Simulation summary

With HSE06, we obtain for Ti2CTe2 [P-3m1, trigonal] a computed energy gap of 0.00 eV.
Calculations on Cs2KSnSb2 [Ibam] with r²SCAN+rVV10 yield a computed energy gap of 0.00 eV.
With HSE06, we obtain for FeNbMo2Se8 [Pmm2, orthorhombic] a computed energy gap of 0.00 eV.
Calculations on RbK3(NO3)4 [R32] with HSE06 yield a computed energy gap of 5.11 eV.
With r2SCAN, we obtain for V6Cr5Mn [Immm, orthorhombic] a computed energy gap of 0.00 eV.
With HSE06, we obtain for Ca3LaFe4O12 [Pm, monoclinic] a computed energy gap of 0.40 eV.
With HSE06, we obtain for AuAsO4 [Cc, monoclinic] a computed energy gap of 3.55 eV.
Calculations on Na4Sn4(C2O4)3F6 [P-1, triclinic] with r2SCAN yield a computed energy gap of 2.55 eV.